Crystal; Symmetry; Functional; Remark; Mixing energy relative to AuAg3 and AuNa3 in the I4/mmm structure [meV per atom]
Au2NaAg5; Cmmm; r²SCAN; doubtful: the cell and its end members may not have kept one structure; -7.317